Calculated properties

According to rev-vdW-DF2//r2SCAN+rVV10, the reaction Co* + en(g) → Co(en)* (en = ethylenediamine) at the added Co atom (originally bonded to 4 Cl) on CoCl2(10-14) with one added CoCl2 unit (1.49 nm² cell) (remark: not checked against measurements; its electronic state is in doubt) has a ligand-uptake reaction energy of -2.17 eV.
At the HSE06-D3(BJ)//r2SCAN+rVV10 level, the reaction F* + H* → HF(g) (recombinative desorption) at two top atoms that face each other across a trough (Ge-F and Ge-H) on hydrogen-passivated germanium (110) surface outside the reaction site (1.36 nm² slab cell) (remark: not checked against measurements) shows an energy of reaction to the separated products of 1.99 eV, an energy of reaction to the adsorbed products (desorption not included) of 1.80 eV and an E_des (product) of 0.19 eV.
At the PBE0-D3(BJ) on r2SCAN+rVV10 geometries level, the reaction Si-O + HBr → Si-Br + H-O of one molecule with one Si-O bond in amorphous silicon oxycarbide with 9% C and no H (modelled as Si42C10O64) (at one 1.63 Å bond picked as typical, with the attacked Si bonded to 4 O, and the leaving O to 2 Si at an angle of 134° to the bond) (remark: the glass is a bond-switching model; the attacked bond doesn't fully break) shows a calculated gamma-point energy gap of the simulation cell at the TS geometry of 5.83 eV and a calculated Γ-point band gap of the product supercell of 6.51 eV.
According to HSE06, a Sr substitutional on Hf next to a Ti substitutional on Hf in ferroelectric orthorhombic hafnium oxide (global-minimum configuration found for each charge state) (remark: the pair may not be bound; the supercell may bias an open shell's anisotropy; not checked against measurements) has a formation enthalpy change ΔHf of the defect (q = -4, EF = E_VBM) at -1.5% hydrostatic volumetric strain of 415 meV, a formation enthalpy change ΔHf of the defect (q = -4, EF = E_VBM) at +1.5% hydrostatic volumetric strain of -395 meV, a formation enthalpy change of the defect in charge state -4 with -2% equibiaxial strain in the (001) plane, Fermi energy at the valence-band edge of 497 meV, a formation enthalpy change of the defect in charge state -4 with +2% equibiaxial strain in the (001) plane, Fermi energy at the valence-band edge of -603 meV, a formation energy relative to the unstrained crystal at -1% strain under [100] uniaxial stress, charge -4, Fermi energy at the valence band edge of 20 meV and a formation energy relative to the unstrained crystal at +1% strain under [100] uniaxial stress, charge -4, Fermi energy at the valence band edge of -25 meV.